According to PBE+U, RbCrPbO4 (Pnma) has a unit-cell parameter a of 7.997 Å, a b of 5.843 Å and a unit cell dimension c of 10.71 Å.